Simulation summary

amorphous HfO$_{2}$ with 6.7 F/nm², reaction Hf(TMEDA)* + 4 F* → Hf vacancy + HfF4(TMEDA)(g) (TMEDA = tetramethylethylenediamine) at a top Hf atom (originally bonded to 5 F and 1 O), 1.19 nm² cell | ωB97M-V//r²SCAN+rVV10 (remark: not checked against measurements; a state may be metastable; one patch of a glass that a learned potential made; the surface is metastable, as it has a lower form) | etch product desorption energy 4.46 eV
alpha-AlF$_{3}$(11$\bar{2}$0), reaction Al(NMe2)* + 2 F* → Al vacancy + AlF2(NMe2)(g) at a top Al atom (originally bonded to 5 F), 1.39 nm² cell | rev-vdW-DF2//r²SCAN+rVV10 (remark: not checked against measurements) | etch product desorption energy 3.75 eV
fluorinated α-Al2O3(0001), with 10.2 F per nm², reaction Al(Me2amd)* + 2 F* → Al vacancy + AlF2(Me2amd)(g) (Me2amd = N,N'-dimethylacetamidinate) at a top Al atom (originally bonded to 3 F and 3 O), in a rebuilt form of the surface, 1.37 nm² cell | rev-vdW-DF2//r²SCAN+rVV10 (remark: not checked against measurements; the starting site has a lower form; the surface has many rebuilt forms, and lower ones may exist) | etch product desorption energy 4.73 eV